Computed values

Compound, System, Theory, Remark, Result
amorphous InGaZnO4 with 6.9 OH per nm², "band of the O-H stretch of OH bonded to Ga (one mode per cell) at the reacting site after the step O-MoO2Cl* + H2O → O-MoO2(OH)* + HCl (earlier: MoO2Cl2 binds at O-H and loses Cl as HCl), 1.2 nm² cell", rev-vdW-DF2, "not checked against measurements; one small patch, and a learned potential made the glass; the product may have lower forms", "infrared intensity (per cell, field normal to the surface) 11 km/mol"
gaseous MoSCl2, name: dichlorosulfidomolybdenum, binary-encounter-Bethe (BEB) theory on G0W0 levels//ωB97X-D3(BJ), not checked against measurements, total electron-impact ionization cross section at 70 eV 15.6 Å²; total electron-impact ionization cross section at 100 eV 14.9 Å²; total electron-impact ionization cross section at 200 eV 11.5 Å²; total electron-impact ionization cross section at 500 eV 6.57 Å²; total electron-impact ionization cross section at 1000 eV 3.94 Å²